1. ZrPtSi2 in Cmcm, Ga substituting for Si (3-fold site), 1 in 36: PBEsol density of states within about 0.4 eV of the Fermi level 0.259 states/eV per atom
2. Sn2Si3C2Ge3 in C2, Sb substituting for Sn, 1 in 6: BLYP (remark: doubtful: it includes the strain energy of another functional's geometry) substitution energy 0.61 eV
3. SrGa6 in P4/nbm, (101) surface, 4.8 Å film: r2SCAN density of states within about 0.2 eV of the Fermi level 0.512 states/eV per atom
4. CdAs2 in I4122, Re substituting for Cd, 1 in 8: r2SCAN calculated gap between filled and empty levels 0.000 eV
5. La4N2Se3 in C2/c, Sb substituting for Se (14-fold site), 1 in 12: PBEsol substitution energy 3.30 eV
6. Ba₃CdPb₂Sr₂Te₈ in C2/m: HSE06 calculated band gap 0.87 eV
7. Al₅Co₄Mn (1 1 0) surface in P4/mmm, 6.0 Å slab: PBEsol work function 4.87 eV
8. Ba₂HfO₄ in I4/mmm, hafnium-site lutetium, substitution level 1/5: r2SCAN (remark: doubtful) net spin moment of the cell 1 μB